Computed values

Q: What does r2SCAN give for the (110) surface of Sr3CaO4 [Pm-3m]?
A: The specific surface energy is 0.94 J m-2.

Q: What does r2SCAN give for the (01-12) surface of Zr8C3O2 [R-3m]?
A: The specific surface energy is 1.67 J m-2.